DFT results

Q: What does r²SCAN give for Cu8Al4CrGeO14 (space group Cm)?
A: The bulk modulus is 174 GPa.

Q: What does r²SCAN give for LiTaMnH6 (space group F-43m)?
A: The shear modulus is 57 GPa and the Young's modulus is 150 GPa.

Q: What does r²SCAN give for HfSnF6 (space group R-3)?
A: The density is 4.18 g/cm³, the energy above competing phases is 74 meV/atom and the cohesive energy is 5.24 eV/atom.

Task: estimate the r²SCAN result for CsTiTe2 (space group R-3m).
Answer: volume 34.3 Å³ per atom

Task: estimate the r2SCAN+rVV10 result for germanous oxide (GeO) (space group C2/m) (NM calculation).
Answer: computed least direct gap 2.34 eV

Q: What does r²SCAN give for Sr5VSb4 (space group P1)?
A: The energy of formation is -1.08 eV per atom.

Task: estimate the r²SCAN result for the Zr7Mn2Ru2AlO2(011) surface (space group Imm2).
Answer: surface energy 1.90 J/m²

Q: What does r²SCAN give for BaSr2Mn4Hg2As4 (space group Cmmm)?
A: The energy of formation is -0.83 eV per atom.